DFT results

With r²SCAN+U, we obtain for columbite-type NiV<sub>2</sub>O<sub>6</sub> (#60) (remark: the magnetic order is undecided) a magnetic moment per atom of 0.22 μ_B/atom.
Calculations on Ti<sub>3</sub>Rh<sub>2</sub>In<sub>3</sub> (#189) with r²SCAN yield a magnetic moment per atom of 0.00 μ_B/atom.
With r²SCAN, we obtain for Y<sub>3</sub>VO<sub>6</sub> (#148) (remark: the magnetic order is undecided) a magnetic moment per atom of 0.20 μ_B/atom.
Calculations on Ti5CuSb2 (I4/mcm) with r²SCAN yield a magnetic moment per atom of 0.00 μ_B/atom.
Calculations on MnIr<sub>4</sub> (#87) with r²SCAN yield a magnetic moment per atom of 0.00 μ_B/atom.
With r²SCAN+rVV10, we obtain for ZnSiAsP (I212121) a magnetic moment per atom of 0.00 μ_B/atom.
Calculations on alpha-CaF<sub>2</sub> with r²SCAN yield a magnetic moment per atom of 0.00 μ_B/atom.
With r²SCAN, we obtain for Cr23C6-type Co<sub>23</sub>B<sub>6</sub> a magnetic moment per atom of 1.19 μ_B/atom.
Calculations on Y<sub>3</sub>Ni<sub>6</sub>Ga<sub>2</sub> (#229) with r²SCAN yield a magnetic moment per atom of 0.00 μ_B/atom.
Calculations on CaSb<sub>2</sub>F<sub>8</sub> (#1) with r²SCAN+rVV10 yield a magnetic moment per atom of 0.00 μ_B/atom.
With r²SCAN, we obtain for NaCuO<sub>2</sub> (#12) a magnetic moment per atom of 0.00 μ_B/atom.
With r²SCAN, we obtain for Mn<sub>7</sub>Fe (#229) a magnetic moment per atom of 0.61 μ_B/atom.
Calculations on CuVAs<sub>2</sub>S<sub>6</sub> (#1) with r²SCAN+rVV10 yield a magnetic moment per atom of 0.00 μ_B/atom.
Calculations on BaAlSi<sub>5</sub>O<sub>2</sub>N<sub>7</sub> (#1) with r²SCAN yield a magnetic moment per atom of 0.00 μ_B/atom.
With r²SCAN+U, we obtain for Na3Fe(CO3)(PO4) (P21/m) a magnetic moment per atom of 0.00 μ_B/atom.
With r²SCAN, we obtain for YbPtIn (#189) a magnetic moment per atom of 0.00 μ_B/atom.